Relaxed structures from a DFT study of interstitial H near the interface of Si2N2O on Si(001)

They can include metastable forms and reference structures, such as a clean host or a free molecule. Learned potentials proposed many of the starting structures, and made any amorphous part.

A periodic cell (H9N50O25Si161, charge -1), relaxed in r2SCAN:
245
Lattice="11.5491 0 0 0 11.5491 0 -0.0578 0.2343 28.0609" pbc="T T T"
O 7.354 7.467 0.105
N 11.325 0.232 0.17
N 3.502 3.337 0.356
Si 9.493 3.912 0.719
Si 6.535 11.486 0.674
Si 1.382 0.337 0.892
Si 5.101 3.702 0.92
Si 5.89 7.628 0.865
Si 1.367 7.77 0.907
Si 9.7 0.1 0.986
Si 10.48 7.808 0.989
Si 2.076 4.027 1.138
Si 1.902 9.812 2.034
Si 5.816 1.814 2.102
Si 9.625 5.871 2.077
Si 5.963 9.644 2.095
Si 9.527 2.065 2.249
Si 5.586 5.71 2.186
Si 9.759 9.675 2.248
Si 1.674 2.09 2.409
Si 1.926 5.983 2.363
Si 7.647 5.816 3.442
Si 3.901 9.76 3.375
Si 3.81 1.922 3.482
Si 7.625 1.993 3.588
Si 11.478 5.776 3.593
Si 7.788 9.62 3.565
Si 0.097 9.752 3.61
Si 11.363 2.047 3.738
Si 3.828 5.93 3.69
Si 3.833 0.049 4.88
Si 3.837 3.884 4.869
Si 7.675 3.941 4.894
Si 7.686 7.706 4.907
Si -0.008 7.768 4.908
Si 3.871 7.9 4.911
Si 7.701 11.585 4.904
Si 11.517 0.08 5.005
Si 11.48 3.951 5.046
Si 5.748 3.942 6.248
Si 1.93 0.076 6.29
Si 5.761 0.066 6.252
Si 9.583 0.053 6.324
Si 1.932 3.899 6.27
Si 9.546 3.94 6.333
Si 1.929 7.788 6.267
Si 5.774 7.806 6.295
Si 9.612 7.752 6.284
Si 1.928 2 7.649
Si 5.768 2.013 7.607
Si 1.946 5.832 7.61
Si 5.741 5.848 7.635
Si 1.904 9.702 7.649
Si 9.587 1.999 7.662
Si 9.595 5.848 7.681
Si 5.768 9.728 7.658
Si 9.585 9.679 7.664
Si -0.014 2.006 8.995
Si 3.853 2.028 8.991
Si 7.665 2.012 9.011
Si 0.016 5.807 8.978
Si 3.829 5.825 9.012
Si 7.662 5.845 9.019
Si -0.018 9.694 9.007
Si 3.834 9.716 9.014
Si 7.674 9.722 9.034
Si 0.009 7.732 10.314
Si 3.829 7.762 10.333
Si 7.651 7.776 10.349
Si -0.01 0.092 10.355
Si 3.844 0.127 10.358
Si 7.677 0.112 10.39
Si 0.007 3.906 10.396
Si 3.825 3.911 10.414
Si 7.674 3.915 10.404
Si 9.618 7.734 11.628
Si 5.748 0.116 11.748
Si 9.624 0.111 11.723
Si 1.918 0.164 11.716
Si 5.732 7.725 11.702
Si 1.915 7.755 11.691
Si 1.904 3.914 11.816
Si 5.751 3.905 11.777
Si 9.622 3.902 11.76
Si 1.917 9.741 12.95
Si 9.63 9.661 12.944
Si 5.694 9.674 12.985
Si 5.707 5.828 13.12
Si 1.961 5.883 13.127
Si 9.579 5.869 13.057
Si 1.919 1.999 13.244
Si 5.75 2.008 13.194
Si 9.675 1.988 13.178
Si 7.67 9.549 14.204
Si 0.007 9.831 14.274
Si 7.662 5.784 14.444
Si 11.508 5.995 14.377
Si 3.774 9.668 14.354
Si 7.739 1.948 14.513
Si 3.851 1.957 14.637
Si 3.846 5.671 14.564
Si -0.009 2.054 14.686
Si 7.655 11.377 15.593
Si 3.767 7.739 15.689
Si 7.596 7.747 15.725
Si -0.016 8.002 15.662
Si 7.805 3.906 15.887
Si 0.002 4.204 15.852
Si 3.799 11.444 15.886
Si 11.442 11.503 15.933
Si 3.72 3.689 16.316
Si 9.557 8.223 16.901
Si 5.836 10.683 16.887
Si 5.63 8.161 17.039
Si 1.859 7.874 17.081
Si 5.897 3.632 17.22
Si 9.367 11.124 17.162
H 3.397 2.492 17.254
Si 9.721 4.424 17.299
Si 1.831 11.12 17.253
Si 1.785 4.666 17.361
O 9.303 1.004 18.016
N 1.657 6.336 18.049
N 1.908 9.457 17.981
N 9.098 9.593 18.05
N 6.145 2.172 18.269
H 10.037 3.354 18.267
O 5.319 7.259 18.424
O 1.398 3.54 18.543
Si 9.761 6.584 18.459
N 1.897 0.654 18.624
N 6.309 4.679 18.625
Si 6.165 0.484 18.722
N 8.251 7.159 19.088
Si 1.706 2.217 19.412
Si 5.499 5.966 19.408
Si 8.852 1.454 19.494
Si 6.65 3.257 19.507
Si 8.29 8.854 19.47
N 4.851 11.224 19.607
Si 3.303 0.353 19.706
Si 1.096 6.569 19.693
N 10.998 7.047 19.664
Si 1.65 9.465 19.681
N 7.509 0.459 19.883
H 7.905 6.677 19.913
O 6.803 9.382 19.931
N 3.349 2.056 19.973
N 8.245 3.01 19.989
N 4.099 5.137 19.992
O 0.07 9.664 20.029
N 2.092 7.922 20.35
O 10.12 1.168 20.466
N 2.521 10.63 20.611
Si 4.109 3.414 20.654
Si 10.833 8.413 20.721
Si 5.5 10.015 20.741
O 5.7 3.112 20.839
N 1.328 5.327 20.798
O 6.259 6.469 20.827
N 9.215 8.8 20.943
N 0.802 2.488 20.96
Si 2.992 5.477 21.24
N 4.72 8.592 21.433
Si 7.492 0.33 21.596
Si 10.842 2.072 21.606
Si 8.426 3.262 21.698
O 10.036 3.497 21.817
Si 1.336 3.907 21.785
Si 3.067 8.134 21.807
N 3.054 3.884 21.877
N 6.022 11.13 21.991
H 7.677 4.43 22.141
Si 5.9 7.45 22.097
O -0.036 8.212 22.191
Si 2.416 10.78 22.281
N 8.707 10.976 22.355
N 8.028 1.766 22.503
N 3.051 6.586 22.519
Si 8.674 9.292 22.485
N 7.16 8.472 22.748
O 3.605 11.727 22.738
O 1.067 11.42 22.851
N 2.587 9.261 22.993
Si 5.13 0.32 23.219
N 10.745 1.421 23.231
Si 9.129 0.716 23.419
N 5.169 2.031 23.388
H 6.045 2.534 23.396
N 0.805 4.263 23.445
N 5.377 6.386 23.465
H 6.772 8.807 23.631
Si 11.092 8.079 23.749
Si 0.807 1.084 23.895
O 7.944 6.063 23.865
N 10.53 6.499 23.938
N 9.721 9.12 23.926
N 2.198 2.121 23.965
Si 3.77 5.974 23.987
Si 3.873 2.606 24.298
N 3.495 4.314 24.444
Si 11.315 5.103 24.428
Si 6.522 5.968 24.609
Si 2.191 9.364 24.645
Si 1.889 3.674 24.667
Si 9.206 5.943 24.822
N 5.404 11.352 24.818
N 0.873 8.223 24.851
N 8.512 11.565 24.917
N 9.869 4.353 25.018
H 1.78 10.699 24.961
H 5.215 10.407 25.124
O 6.548 4.467 25.224
Si 9.198 10.034 25.288
N 3.203 6.785 25.409
O 0.565 0.718 25.461
O 3.456 9.298 25.738
O 6.431 7.11 25.776
N 0.656 5.545 25.885
Si 1.506 6.989 25.877
N 4.124 2.076 25.97
Si 5.411 0.971 26.07
N 6.856 1.954 26.149
O 8.072 9.192 26.123
O 8.914 6.684 26.242
N 9.787 1.739 26.328
N 1.629 3.248 26.337
O 10.41 10.49 26.287
Si 8.25 0.981 26.374
Si 9.757 3.434 26.446
Si 10.972 0.479 26.546
Si 6.871 3.623 26.598
Si 7.696 7.702 26.607
Si 3.55 7.944 26.648
Si 2.939 2.438 27.143
Si 0.791 4.426 27.259
N 8.365 3.885 27.365
N 1.989 7.676 27.393
O 5.442 11.654 27.46
O 5.779 4.243 27.576
H 10.023 8.183 27.636
N 10.784 3.981 27.697
O 4.716 8.023 27.73
O 2.404 1.018 27.786
N 8.137 0.287 28.009

A periodic cell (H9N50O25Si161, net moment 1 μB), relaxed in r2SCAN:
245
Lattice="11.5491 0 0 0 11.5491 0 -0.0578 0.2343 28.0609" pbc="T T T"
O 7.359 7.468 0.113
N 11.324 0.234 0.176
N 3.498 3.33 0.364
Si 9.49 3.91 0.72
Si 6.535 11.48 0.675
Si 1.381 0.331 0.895
Si 5.099 3.696 0.922
Si 5.892 7.624 0.87
Si 1.365 7.765 0.915
Si 9.698 0.095 0.989
Si 10.479 7.801 0.992
Si 2.073 4.019 1.144
Si 1.898 9.804 2.039
Si 5.813 1.804 2.102
Si 9.622 5.863 2.078
Si 5.961 9.638 2.097
Si 9.524 2.059 2.25
Si 5.583 5.701 2.185
Si 9.756 9.667 2.249
Si 1.672 2.081 2.413
Si 1.924 5.974 2.366
Si 7.642 5.799 3.439
Si 3.898 9.747 3.376
Si 3.808 1.906 3.482
Si 7.622 1.978 3.587
Si 11.475 5.76 3.591
Si 7.785 9.605 3.565
Si 0.092 9.736 3.612
Si 11.359 2.03 3.74
Si 3.827 5.916 3.69
Si 3.834 3.868 4.867
Si 7.67 3.925 4.89
Si 7.68 7.686 4.901
Si 11.537 7.748 4.905
Si 3.868 7.883 4.91
Si 3.83 11.582 4.881
Si 7.698 11.568 4.903
Si 11.511 0.062 5.007
Si 11.477 3.934 5.044
Si 5.745 3.922 6.245
Si 1.926 0.054 6.289
Si 1.929 3.878 6.266
Si 9.541 3.918 6.327
Si 9.605 7.72 6.275
Si 1.925 7.766 6.263
Si 5.771 7.784 6.292
Si 5.759 11.594 6.25
Si 9.577 11.577 6.325
Si 1.923 1.979 7.645
Si 5.765 1.993 7.602
Si 1.941 5.81 7.606
Si 5.738 5.825 7.633
Si 1.899 9.677 7.644
Si 9.581 1.978 7.653
Si 9.589 5.82 7.679
Si 9.576 9.641 7.651
Si 5.766 9.703 7.654
Si 3.85 2.002 8.983
Si 7.662 1.986 9.005
Si 11.527 1.978 8.983
Si 0.011 5.777 8.974
Si 3.825 5.8 9.008
Si 7.656 5.813 9.02
Si 3.832 9.688 9.007
Si 7.672 9.685 9.028
Si 11.518 9.654 8.99
Si 3.84 0.098 10.346
Si 0.003 7.699 10.311
Si 3.829 7.734 10.329
Si 11.51 11.601 10.322
Si -0.002 3.875 10.39
Si 3.822 3.884 10.406
Si 7.67 3.883 10.406
Si 7.651 7.741 10.353
Si 7.684 11.628 10.37
Si 9.619 7.712 11.635
Si 1.887 0.107 11.662
Si 1.914 7.731 11.684
Si 5.728 7.697 11.704
Si 5.758 11.618 11.72
Si 9.618 11.639 11.72
Si 1.901 3.871 11.803
Si 5.74 3.862 11.779
Si 9.62 3.88 11.762
Si 9.626 9.642 12.943
Si 1.901 9.716 12.941
Si 5.702 9.647 12.984
Si 1.921 5.844 13.108
Si 5.759 5.791 13.117
Si 9.586 5.846 13.063
Si 1.855 1.923 13.181
Si 5.785 1.943 13.172
Si 9.671 1.971 13.18
Si 7.674 9.526 14.209
Si 3.769 9.65 14.325
Si 0 9.822 14.274
Si 3.818 1.659 14.445
Si 11.503 5.985 14.397
Si 7.745 1.922 14.532
Si 3.855 5.833 14.496
Si 7.688 5.767 14.474
Si -0.009 2.034 14.695
H 3.663 2.919 15.476
Si 7.67 11.355 15.596
Si 7.605 7.737 15.743
Si 3.772 7.798 15.733
Si -0.02 8.002 15.668
Si 7.831 3.882 15.907
Si 0.041 4.192 15.867
Si 3.807 11.36 15.903
Si 11.443 11.491 15.938
Si 3.872 4.401 16.339
Si 9.562 8.219 16.921
Si 5.864 10.686 16.907
Si 1.84 7.897 17.101
Si 5.656 8.169 17.069
Si 9.373 11.119 17.174
Si 5.931 3.725 17.276
Si 9.756 4.42 17.327
Si 1.825 11.123 17.26
Si 1.797 4.73 17.393
O 9.298 1.007 18.012
N 1.898 9.472 17.996
N 1.63 6.372 18.074
N 9.103 9.592 18.061
N 6.092 2.223 18.286
H 10.084 3.349 18.292
O 1.51 3.546 18.516
Si 9.771 6.589 18.489
O 5.332 7.279 18.451
N 1.942 0.69 18.596
Si 6.159 0.516 18.732
N 6.367 4.719 18.679
N 8.256 7.164 19.103
Si 1.739 2.232 19.425
Si 5.523 5.995 19.449
Si 8.865 1.459 19.498
Si 6.664 3.274 19.541
Si 8.294 8.859 19.488
N 4.858 11.229 19.607
Si 3.318 0.364 19.715
Si 1.091 6.595 19.729
N 10.993 7.058 19.696
Si 1.643 9.481 19.7
N 7.505 0.487 19.882
H 7.915 6.686 19.932
O 6.809 9.398 19.935
N 3.382 2.07 19.972
N 8.264 3.016 19.988
N 4.124 5.15 20.011
O 0.062 9.676 20.036
N 2.093 7.942 20.368
O 10.138 1.167 20.457
N 2.509 10.659 20.612
Si 4.129 3.425 20.679
Si 10.829 8.43 20.744
N 1.342 5.332 20.799
Si 5.51 10.027 20.753
N 0.816 2.501 20.945
O 5.72 3.129 20.872
O 6.278 6.499 20.858
N 9.209 8.807 20.961
Si 3.005 5.487 21.25
N 4.723 8.608 21.444
Si 7.497 0.351 21.601
Si 10.858 2.071 21.602
Si 8.45 3.276 21.7
O 10.062 3.503 21.801
Si 1.343 3.916 21.795
Si 3.073 8.148 21.825
N 3.06 3.892 21.884
N 6.028 11.151 21.992
H 7.712 4.455 22.132
Si 5.903 7.474 22.129
O -0.028 8.234 22.205
Si 2.419 10.796 22.289
N 8.715 10.993 22.352
N 8.042 1.785 22.504
N 3.054 6.596 22.527
Si 8.673 9.311 22.503
O 3.612 0.202 22.717
N 7.155 8.503 22.773
O 1.071 11.433 22.858
N 2.595 9.28 23.004
Si 5.131 0.337 23.222
N 10.754 1.432 23.228
Si 9.137 0.728 23.424
N 5.171 2.047 23.394
H 6.05 2.546 23.43
N 0.807 4.271 23.445
N 5.377 6.401 23.479
H 6.767 8.852 23.65
Si 11.093 8.091 23.763
Si 0.812 1.095 23.905
O 7.942 6.074 23.867
N 10.532 6.51 23.939
N 9.723 9.133 23.934
N 2.2 2.134 23.968
Si 3.772 5.984 24.001
Si 3.874 2.616 24.31
Si 11.315 5.112 24.429
N 3.495 4.324 24.452
Si 6.524 5.974 24.62
Si 1.889 3.687 24.678
Si 2.193 9.377 24.659
Si 9.207 5.953 24.823
N 5.396 11.358 24.817
N 0.876 8.232 24.859
N 8.513 11.573 24.916
N 9.868 4.361 25.015
H 1.783 10.713 24.97
H 5.205 10.412 25.12
O 6.549 4.47 25.225
Si 9.198 10.043 25.298
N 3.204 6.796 25.416
O 0.565 0.727 25.467
O 6.434 7.113 25.788
O 3.455 9.308 25.753
N 0.665 5.543 25.881
Si 1.508 6.994 25.884
N 4.123 2.078 25.977
Si 5.409 0.972 26.075
O 8.071 9.199 26.13
N 6.854 1.956 26.151
O 8.919 6.693 26.243
N 9.786 1.746 26.329
N 1.628 3.247 26.342
O 10.41 10.498 26.293
Si 8.25 0.986 26.378
Si 9.755 3.441 26.445
Si 10.972 0.487 26.553
Si 6.868 3.625 26.6
Si 7.701 7.707 26.615
Si 3.549 7.951 26.659
Si 2.935 2.434 27.15
Si 0.791 4.427 27.264
N 8.363 3.889 27.365
N 1.988 7.676 27.401
O 5.442 11.649 27.46
O 5.773 4.239 27.577
H 10.026 8.177 27.639
N 10.782 3.988 27.696
O 4.717 8.023 27.737
O 2.402 1.011 27.788
N 8.137 0.287 28.009

A periodic cell (H9N50O25Si161, charge -1), relaxed in r2SCAN:
245
Lattice="11.5491 0 0 0 11.5491 0 -0.0578 0.2343 28.0609" pbc="T T T"
O 7.356 7.475 0.105
N 11.326 0.232 0.168
N 3.501 3.335 0.355
Si 9.493 3.911 0.72
Si 6.536 11.486 0.674
Si 1.382 0.334 0.892
Si 5.101 3.7 0.922
Si 5.891 7.63 0.867
Si 1.366 7.768 0.909
Si 9.7 0.099 0.985
Si 10.479 7.808 0.991
Si 2.075 4.023 1.138
Si 1.9 9.81 2.036
Si 5.816 1.812 2.105
Si 9.623 5.87 2.078
Si 5.962 9.645 2.096
Si 9.526 2.063 2.25
Si 5.584 5.71 2.187
Si 9.758 9.675 2.249
Si 1.672 2.087 2.41
Si 1.923 5.98 2.364
Si 7.645 5.815 3.445
Si 3.898 9.76 3.377
Si 3.808 1.92 3.485
Si 7.625 1.992 3.591
Si 11.475 5.776 3.597
Si 7.786 9.621 3.566
Si 0.095 9.751 3.613
Si 11.361 2.045 3.741
Si 3.826 5.93 3.69
Si 3.83 0.048 4.884
Si 3.833 3.884 4.87
Si 7.672 3.94 4.897
Si 7.683 7.707 4.907
Si 11.537 7.769 4.912
Si 3.867 7.899 4.913
Si 7.699 11.583 4.91
Si 11.513 0.078 5.011
Si 11.477 3.949 5.049
Si 1.927 0.075 6.296
Si 5.758 0.065 6.256
Si 1.928 3.897 6.273
Si 5.744 3.941 6.25
Si 9.543 3.939 6.337
Si 1.925 7.789 6.272
Si 5.77 7.806 6.295
Si 9.607 7.754 6.287
Si 9.579 11.599 6.333
Si 5.763 2.013 7.611
Si 1.942 5.832 7.613
Si 5.737 5.849 7.633
Si 1.925 2 7.654
Si 9.579 1.998 7.667
Si 9.588 5.85 7.682
Si 1.901 9.702 7.658
Si 5.764 9.725 7.661
Si 9.577 9.676 7.678
Si -0.019 2.004 8.996
Si 3.849 2.026 8.998
Si 7.658 2.01 9.018
Si 0.009 5.808 8.979
Si 3.828 5.821 9.014
Si 7.655 5.84 9.019
Si 3.834 9.721 9.022
Si 7.661 9.726 9.049
Si 11.527 9.695 9.018
Si 0.009 7.728 10.324
Si 3.831 7.759 10.333
Si -0.022 0.095 10.363
Si 3.853 0.129 10.372
Si 7.646 0.117 10.407
Si -0.007 3.908 10.393
Si 3.837 3.912 10.418
Si 7.655 3.916 10.407
Si 7.647 7.769 10.352
Si 9.615 7.73 11.636
Si 9.603 0.115 11.722
Si 1.916 0.174 11.71
Si 5.728 7.732 11.709
Si 1.923 7.768 11.7
Si 5.733 0.177 11.797
Si 5.746 3.845 11.805
Si 1.899 3.904 11.795
Si 9.605 3.889 11.755
Si 9.622 9.661 12.941
Si 5.699 9.696 12.972
Si 1.91 9.757 12.957
Si 5.756 5.806 13.096
Si 1.929 5.872 13.112
Si 9.581 5.855 13.054
Si 1.841 2.009 13.229
Si 9.623 1.984 13.182
Si 5.575 2.023 13.323
Si 7.665 9.546 14.203
Si 3.785 9.712 14.34
Si -0.004 9.829 14.276
Si 11.498 5.982 14.389
Si 7.669 1.94 14.473
Si 3.868 5.816 14.502
Si 7.68 5.769 14.462
Si 11.488 2.038 14.675
Si 3.41 2.002 15.012
Si 7.663 11.384 15.579
Si 7.604 7.742 15.722
Si 3.779 7.815 15.715
Si -0.017 7.995 15.657
Si 0.021 4.174 15.845
H 2.108 1.951 15.94
Si 7.827 3.869 15.884
Si 11.442 11.501 15.932
Si 3.82 11.41 15.952
Si 3.829 4.078 16.122
Si 9.561 8.22 16.901
Si 5.874 10.673 16.896
Si 1.851 7.872 17.083
Si 5.66 8.169 17.058
Si 5.912 3.684 17.221
Si 9.371 11.119 17.151
Si 9.747 4.416 17.305
Si 1.82 4.66 17.332
Si 1.835 11.101 17.252
O 9.293 1.003 18.003
N 1.678 6.318 18.038
N 1.884 9.438 17.991
N 9.103 9.59 18.049
N 6.089 2.197 18.263
H 10.075 3.355 18.283
O 5.324 7.263 18.434
O 1.505 3.523 18.505
Si 9.769 6.579 18.456
N 1.925 0.653 18.614
N 6.326 4.696 18.635
Si 6.159 0.495 18.715
N 8.261 7.154 19.092
Si 1.731 2.207 19.408
Si 5.511 5.976 19.422
Si 8.854 1.455 19.482
Si 6.646 3.261 19.506
Si 8.3 8.85 19.471
N 4.859 11.215 19.603
Si 3.315 0.342 19.705
Si 1.109 6.562 19.683
N 11.014 7.048 19.652
Si 1.65 9.456 19.689
N 7.501 0.477 19.875
H 7.922 6.674 19.921
O 6.817 9.383 19.938
N 3.374 2.05 19.965
N 8.246 3.012 19.972
N 4.113 5.138 20
O 0.075 9.665 20.05
N 2.101 7.913 20.351
O 10.123 1.165 20.45
N 2.527 10.624 20.61
Si 4.119 3.412 20.658
Si 10.841 8.403 20.724
Si 5.51 10.013 20.741
O 5.712 3.119 20.847
N 1.337 5.318 20.787
O 6.271 6.475 20.838
N 0.809 2.488 20.937
N 9.222 8.789 20.946
Si 2.998 5.473 21.24
N 4.726 8.592 21.437
Si 7.493 0.337 21.588
Si 10.849 2.067 21.589
Si 8.434 3.264 21.682
O 10.046 3.494 21.793
Si 1.34 3.903 21.778
Si 3.073 8.13 21.809
N 3.057 3.878 21.875
N 6.026 11.134 21.988
H 7.694 4.438 22.127
Si 5.907 7.455 22.107
O -0.027 8.194 22.192
Si 2.42 10.775 22.28
N 8.711 10.979 22.341
N 8.035 1.772 22.494
N 3.053 6.58 22.52
Si 8.68 9.295 22.482
O 3.608 11.725 22.735
N 7.165 8.478 22.754
O 1.072 11.419 22.846
N 2.589 9.257 22.993
Si 5.133 0.32 23.218
N 10.751 1.422 23.216
Si 9.134 0.718 23.409
N 5.17 2.031 23.386
H 6.047 2.534 23.401
N 0.805 4.26 23.437
N 5.379 6.389 23.469
H 6.777 8.825 23.633
Si 11.095 8.075 23.749
Si 0.81 1.083 23.889
O 7.944 6.061 23.867
N 10.529 6.498 23.94
N 9.729 9.126 23.919
N 2.199 2.121 23.961
Si 3.772 5.973 23.99
Si 3.873 2.605 24.298
N 3.494 4.313 24.442
Si 11.315 5.1 24.423
Si 6.523 5.968 24.613
Si 2.192 9.361 24.646
Si 1.888 3.674 24.666
Si 9.207 5.942 24.824
N 5.405 11.351 24.817
N 0.874 8.219 24.852
N 8.517 11.567 24.907
N 9.869 4.351 25.016
H 1.78 10.697 24.957
H 5.212 10.406 25.123
O 6.546 4.466 25.225
Si 9.202 10.036 25.282
N 3.205 6.784 25.411
O 0.563 0.717 25.454
O 3.455 9.298 25.74
O 6.434 7.109 25.781
N 0.662 5.537 25.877
Si 1.508 6.985 25.877
N 4.124 2.074 25.969
Si 5.412 0.97 26.07
N 6.857 1.953 26.145
O 8.075 9.191 26.114
O 8.916 6.684 26.243
N 9.788 1.739 26.325
N 1.629 3.243 26.335
O 10.41 10.491 26.285
Si 8.252 0.98 26.369
Si 9.757 3.433 26.446
Si 10.974 0.479 26.544
Si 6.871 3.621 26.598
Si 7.7 7.704 26.607
Si 3.55 7.943 26.651
Si 2.939 2.435 27.143
Si 0.793 4.422 27.257
N 8.365 3.883 27.364
N 1.989 7.672 27.393
O 5.442 11.654 27.459
O 5.779 4.237 27.578
H 10.022 8.185 27.639
N 10.784 3.982 27.695
O 4.716 8.024 27.731
O 2.405 1.014 27.786
N 8.138 0.287 28.004

A periodic cell (H9N50O25Si161, charge +1), relaxed in r2SCAN:
245
Lattice="11.5491 0 0 0 11.5491 0 -0.0578 0.2343 28.0609" pbc="T T T"
O 7.36 7.468 0.112
N 11.325 0.234 0.177
N 3.5 3.331 0.365
Si 9.49 3.913 0.718
Si 6.538 11.481 0.675
Si 1.382 0.332 0.896
Si 5.1 3.699 0.921
Si 5.895 7.625 0.87
Si 1.365 7.766 0.913
Si 9.699 0.098 0.989
Si 10.479 7.805 0.991
Si 2.074 4.023 1.144
Si 1.9 9.806 2.039
Si 5.815 1.807 2.102
Si 9.622 5.868 2.077
Si 5.964 9.64 2.098
Si 9.526 2.063 2.249
Si 5.586 5.705 2.187
Si 9.758 9.671 2.25
Si 1.673 2.084 2.413
Si 1.924 5.979 2.367
Si 7.645 5.807 3.441
Si 3.901 9.752 3.374
Si 3.81 1.912 3.48
Si 7.624 1.984 3.587
Si 11.474 5.769 3.593
Si 7.788 9.611 3.566
Si 0.094 9.742 3.613
Si 11.359 2.037 3.739
Si 3.828 5.923 3.69
Si 3.832 0.04 4.878
Si 3.836 3.874 4.863
Si 7.673 3.931 4.89
Si 7.684 7.695 4.904
Si 11.536 7.758 4.909
Si 3.869 7.891 4.91
Si 7.7 11.575 4.903
Si 11.513 0.07 5.006
Si 11.478 3.941 5.043
Si 5.76 0.053 6.248
Si 5.746 3.931 6.242
Si 1.928 0.064 6.286
Si 1.931 3.887 6.262
Si 9.543 3.928 6.327
Si 9.606 7.736 6.284
Si 1.927 7.776 6.262
Si 5.772 7.794 6.291
Si 9.58 11.587 6.326
Si 1.924 1.988 7.641
Si 5.767 2.002 7.598
Si 1.943 5.818 7.602
Si 5.74 5.834 7.629
Si 1.901 9.689 7.643
Si 9.583 1.988 7.655
Si 9.591 5.83 7.679
Si 5.768 9.715 7.653
Si 9.578 9.661 7.665
Si -0.018 1.991 8.983
Si 3.851 2.013 8.978
Si 7.661 1.999 9.003
Si 0.015 5.789 8.97
Si 3.827 5.811 9.002
Si 7.656 5.825 9.017
Si 3.834 9.699 9.004
Si 7.666 9.705 9.039
Si 11.528 9.671 8.999
Si 3.842 0.113 10.343
Si 0.005 7.709 10.309
Si 3.831 7.744 10.325
Si 7.655 7.753 10.348
Si 11.517 11.622 10.334
Si 7.679 0.104 10.385
Si -0.003 3.888 10.387
Si 3.823 3.895 10.398
Si 7.674 3.895 10.403
Si 9.621 7.72 11.63
Si 1.903 0.116 11.675
Si 1.918 7.742 11.68
Si 5.731 7.71 11.694
Si 5.743 11.636 11.736
Si 9.62 11.645 11.723
Si 1.904 3.891 11.796
Si 5.739 3.883 11.771
Si 9.62 3.888 11.76
Si 9.632 9.646 12.941
Si 1.9 9.721 12.946
Si 5.716 9.655 12.981
Si 5.769 5.807 13.11
Si 1.905 5.86 13.107
Si 9.583 5.854 13.055
Si 1.841 1.955 13.197
Si 5.798 1.988 13.197
Si 9.673 1.977 13.173
Si 7.682 9.529 14.208
Si 3.781 9.657 14.312
Si 0.001 9.824 14.278
Si 11.492 5.994 14.397
Si 3.814 1.644 14.463
Si 7.761 1.923 14.542
Si 3.852 5.846 14.472
Si 7.692 5.774 14.473
Si -0.023 2.032 14.704
H 3.501 2.877 15.596
Si 7.676 11.352 15.597
Si 7.611 7.741 15.743
Si 3.776 7.809 15.748
Si -0.023 8.003 15.672
Si 7.848 3.886 15.903
Si 0.014 4.194 15.856
Si 3.809 11.351 15.94
Si 11.437 11.489 15.944
Si 3.844 4.304 16.26
Si 9.563 8.219 16.927
Si 5.881 10.679 16.917
Si 1.836 7.891 17.102
Si 5.668 8.169 17.076
Si 9.371 11.118 17.184
Si 5.956 3.688 17.265
Si 9.753 4.419 17.343
Si 1.807 11.113 17.275
Si 1.754 4.71 17.386
O 9.291 1.009 18.01
N 1.894 9.462 17.996
N 1.65 6.349 18.065
N 9.103 9.59 18.063
N 6.093 2.206 18.275
H 10.093 3.338 18.292
O 5.323 7.256 18.435
O 1.499 3.522 18.499
Si 9.772 6.588 18.493
N 1.937 0.679 18.6
Si 6.162 0.502 18.743
N 6.344 4.705 18.655
N 8.256 7.159 19.103
Si 1.731 2.22 19.433
Si 8.863 1.458 19.501
Si 6.658 3.266 19.536
Si 5.518 5.983 19.45
Si 8.295 8.854 19.496
N 4.857 11.22 19.608
Si 3.318 0.354 19.721
Si 1.1 6.584 19.73
N 11.004 7.054 19.684
Si 1.644 9.472 19.706
N 7.505 0.484 19.884
H 7.915 6.682 19.933
O 6.808 9.392 19.927
N 3.379 2.063 19.962
N 8.258 3.018 19.981
N 4.117 5.14 20.003
O 0.062 9.668 20.032
N 2.098 7.932 20.362
O 10.14 1.166 20.451
N 2.509 10.649 20.612
Si 4.124 3.415 20.678
Si 10.833 8.423 20.747
N 1.344 5.318 20.793
O 6.279 6.487 20.85
Si 5.512 10.017 20.761
N 0.815 2.494 20.944
O 5.717 3.122 20.861
N 9.213 8.798 20.962
Si 3.005 5.478 21.252
N 4.726 8.595 21.438
Si 7.498 0.345 21.607
Si 10.855 2.067 21.604
Si 8.447 3.273 21.701
O 10.059 3.499 21.792
Si 1.343 3.907 21.802
Si 3.077 8.139 21.828
N 3.061 3.884 21.884
N 6.028 11.146 21.992
H 7.706 4.451 22.129
Si 5.906 7.462 22.129
O -0.024 8.226 22.203
Si 2.42 10.791 22.292
N 8.718 10.987 22.349
N 8.044 1.78 22.499
N 3.055 6.587 22.526
Si 8.676 9.305 22.506
O 3.613 0.203 22.702
N 7.156 8.497 22.765
O 1.071 11.429 22.855
N 2.6 9.274 23.003
Si 5.129 0.335 23.223
N 10.754 1.429 23.227
Si 9.14 0.723 23.426
N 5.169 2.046 23.39
N 0.806 4.265 23.443
H 6.051 2.539 23.451
N 5.379 6.393 23.475
H 6.766 8.845 23.643
Si 11.096 8.087 23.765
Si 0.814 1.09 23.906
O 7.943 6.07 23.865
N 10.533 6.506 23.937
N 9.726 9.13 23.933
N 2.199 2.131 23.966
Si 3.773 5.979 24.005
Si 3.873 2.612 24.313
Si 11.315 5.108 24.427
N 3.493 4.321 24.45
Si 6.526 5.969 24.62
Si 1.887 3.684 24.682
Si 2.196 9.373 24.661
Si 9.207 5.95 24.823
N 5.392 11.357 24.816
N 0.879 8.229 24.858
N 8.514 11.57 24.914
N 9.869 4.358 25.014
H 1.79 10.712 24.962
H 5.21 10.409 25.12
O 6.549 4.465 25.223
Si 9.198 10.04 25.299
N 3.207 6.795 25.415
O 0.566 0.72 25.466
O 6.433 7.11 25.786
O 3.457 9.306 25.754
N 0.673 5.536 25.875
Si 1.511 6.99 25.883
N 4.124 2.077 25.978
Si 5.41 0.969 26.078
N 6.854 1.953 26.15
O 8.069 9.196 26.125
O 8.919 6.691 26.241
N 9.788 1.744 26.327
N 1.628 3.241 26.345
O 10.409 10.496 26.294
Si 8.251 0.985 26.378
Si 9.756 3.439 26.445
Si 10.973 0.484 26.553
Si 6.868 3.622 26.6
Si 7.699 7.705 26.613
Si 3.552 7.949 26.661
Si 2.938 2.432 27.153
Si 0.793 4.424 27.264
N 8.363 3.887 27.365
N 1.99 7.672 27.4
O 5.444 11.646 27.462
O 5.774 4.24 27.577
H 10.024 8.181 27.639
N 10.782 3.99 27.695
O 4.718 8.023 27.74
O 2.406 1.01 27.793
N 8.139 0.287 28.01
